1. AgTeSe₂ [I4/mmm]: WC (remark: doubtful: it includes the strain energy of another functional's geometry) energy of mixing ΔE_mix (reference states: AgTe₃ and AgSe₃, both in space group Im3̄m) -14.14 meV/atom